Simulation summary

LDA gives Sn3Ti2SSe9 [P3m1, #156] a calculated electronic band gap of 0.00 eV. r2SCAN predicts that Sr4As2O [I4mm, #107] has a K0 of 51 GPa.